Computed values

According to r2SCAN meta-GGA, an In atom (with a share of the trapped electrons; neighbours O at 2.06, 2.08 and 2.15 Å; nearest metal In at 2.77 Å; 2.06 Å from the defect) at an O vacancy holding one H (charge -1; as H on metal; the missing O was bonded to 2 In and 1 Zn; nearest metals In at 2.1 Å, In at 2.1 Å, Zn at 2.2 Å, Zn at 2.7 Å and Zn at 3.6 Å) in low-density amorphous structure of InGaZnO4 at 4.75 grams per cubic centimetre (remark: such values missed their lab check, which had only other elements; a learned potential made the glass; metals trap two of the electrons, and in HSE06 such forms are almost never as stable as charge +1) has a quadrupole coupling C_Q of ¹¹⁵In of -243 MHz and a field-gradient asymmetry η of 0.43.